Calculated properties

Crystal; Symmetry; System; Theory; Isotropic surface stress f (tensile positive) [N/m]
Co3Ga2Ge; Cmmm, orthorhombic; (130) facet, half a layer of Ga2Ge termination above 3 Co; r²SCAN; 1.7
Bi-I; -; (10-11) facet, Bi termination above Bi; r2SCAN+rVV10; 2.0
SrSiS3; C2/m; (11-1) surface, ending in S over S and SiS; r²SCAN; 0.6
Fe3Co4Ge2; P-3m1, trigonal; (10-10) facet, FeCoGe termination above FeCo2; r²SCAN; 2.9
HfTi6Sn4; R-3m, rhombohedral; (0001) facet, Sn termination above 3 Ti; r²SCAN; 3.0
BaMg2O3; Immm, orthorhombic; (101) facet, half a layer of Ba termination above O; r²SCAN; 1.5
Sr3SiO5; P4/ncc, tetragonal; (001) facet, half a layer of Sr termination above O; r²SCAN; -0.4
YCoGe; Pnma; (100) surface, ending in Ge over Co; r²SCAN; 0.9
ScHf2Fe3; P4/mmm, tetragonal; (100) facet, half a layer of Fe termination above ScHf2; r²SCAN; 0.7
CaNi2Al8; Pbam; (100) surface, ending in Al over CaNiAl3; r²SCAN; 2.0
Heusler Ni2ZrGa; Fm-3m; (110) surface, ending in Ni2ZrGa over Ni2ZrGa; r²SCAN; 4.1
Sc5SiTe5; C2/m; (001) surface, ending in half a plane of Te over Te and Sc; r2SCAN+rVV10; 0.6